Calculated properties

Calculations on Au on Zn's site in zinc-blende ZnSe in F-43m (in the growth that favours it most, with chemical potentials relative to the elements of 0 eV for Au and -1.44 eV for Zn) with r²SCAN with HSE06 band edges + a polaron self-interaction correction (remark: not checked against measurements) yield a formation energy at the VBM for charge state 0 of 1.16 eV.
Calculations on a scandium-for-gallium substitution (ScGa) in wurtzite gallium nitride in P63mc (best-case growth conditions for incorporation, μ_Sc = -3.06 eV and μ_Ga = 0 eV with the elemental standard states as zero) with r²SCAN with HSE06 band edges (remark: not checked against measurements) yield a formation energy at the VBM for charge state 0 of 1.09 eV and an energy of defect formation with the Fermi level at the gap centre of 1.09 eV.
Calculations on a copper interstitial (Cu_i) in alpha-quartz germania (under the most favourable growth conditions for the dopant, Δμ_Cu = 0 eV relative to the elemental phase) with r²SCAN with HSE06 band edges (remark: a lower state may be missing; not checked against measurements) yield a formation energy at the VBM for charge state +1 of -2.28 eV and an energy of defect formation with the Fermi level at the gap centre of 0.47 eV.
With r²SCAN+rVV10 with HSE06 band edges, we obtain for an aluminum interstitial (Al_i) in rhombohedral bismuth telluride (under the most favourable growth conditions for the dopant, Δμ_Al = -0.74 eV relative to the elemental phase) (remark: a lower state may be missing; not checked against measurements) a formation energy at the VBM for charge state +3 of -0.55 eV, a formation energy at the VBM for charge state +1 of 0.57 eV and an energy of defect formation with the Fermi level at the gap centre of 0.72 eV.
With r²SCAN with HSE06 band edges, we obtain for a boron-for-oxygen substitution (BO) in bixbyite yttria (best-case growth conditions for incorporation, μ_B = -0.95 eV and μ_O = -6.46 eV with the elemental standard states as zero) (remark: not checked against measurements) a formation energy at the VBM for charge state -3 of 18.75 eV and an energy of defect formation with the Fermi level at the gap centre of 0.47 eV.
With r²SCAN+rVV10 with HSE06 band edges, we obtain for a titanium interstitial (Ti_i) in 2H-molybdenum disulphide in P63/mmc (under the most favourable growth conditions for the dopant, Δμ_Ti = -1.96 eV relative to the elemental phase) (remark: a lower state may be missing; the defect may not keep this charge in a larger cell; an unsure finite-size correction; not checked against measurements) a formation energy at the VBM for charge state +4 of 0.99 eV.
Calculations on a molybdenum interstitial (Mo_i) in ordered InAs0.25P0.75 in P-43m (alloy with ordered site occupancies, growth conditions best suited to forming the defect, μ_Mo − μ_Mo(elemental) = -0.74 eV) with r²SCAN+rVV10 with HSE06 band edges (remark: a lower state may be missing; not checked against measurements) yield a formation energy at the VBM for charge state +2 of 3.12 eV, a formation energy at the VBM for charge state +1 of 3.87 eV, a formation energy at the VBM for charge state 0 of 4.84 eV, a formation energy at the VBM for charge state -1 of 6.71 eV and an energy of defect formation with the Fermi level at the gap centre of 4.26 eV.
With r²SCAN with HSE06 band edges, we obtain for interstitial W in cubic SrTiO3 in Pm-3m (in the growth that favours it most, with chemical potentials relative to the elements of 0 eV for W) (remark: a lower state may be missing; not checked against measurements) a formation energy at the VBM for charge state +5 of -7.04 eV, a formation energy at the VBM for charge state +4 of -4.33 eV, a formation energy at the VBM for charge state +3 of -1.41 eV, a formation energy at the VBM for charge state +1 of 4.31 eV and a formation energy at the VBM for charge state 0 of 7.36 eV.
Calculations on a nickel interstitial (Ni_i) in diamond-cubic germanium (under the most favourable growth conditions for the dopant, Δμ_Ni = -0.52 eV relative to the elemental phase) with r²SCAN with HSE06 band edges (remark: an unsure finite-size correction; a lower state may be missing; not checked against measurements) yield a formation energy at the VBM for charge state 0 of 1.98 eV and an energy of defect formation with the Fermi level at the gap centre of 1.98 eV.
Calculations on a zinc-for-gallium substitution (ZnGa) in beta-gallium(III) oxide (Wyckoff 4i, first shell of 4 O, mean neighbour distance 1.85 Å, at the chemical-potential limit most favourable to the defect (Zn: -2.56 eV, Ga: -3.57 eV, zero = pure element)) with r²SCAN with HSE06 band edges + a polaron self-interaction correction (remark: not checked against measurements) yield a formation energy at the VBM for charge state 0 of 2.09 eV.
With r²SCAN with HSE06 band edges, we obtain for a phosphorus-for-indium substitution (PIn) in wurtzite indium nitride (Δμ_P = -1.29 eV, Δμ_In = 0 eV, relative to the elemental phases) (remark: an unsure finite-size correction; not checked against measurements) a formation energy at the VBM for charge state +2 of -2.17 eV and an energy of defect formation with the Fermi level at the gap centre of -1.49 eV.
With r²SCAN with HSE06 band edges, we obtain for an aluminum interstitial (Al_i) in cubic scandia in Ia-3 (under the most favourable growth conditions for the dopant, Δμ_Al = -0.14 eV relative to the elemental phase) (remark: a lower state may be missing; an unsure finite-size correction; not checked against measurements) a formation energy at the VBM for charge state +3 of -8.42 eV and an energy of defect formation with the Fermi level at the gap centre of 0.12 eV.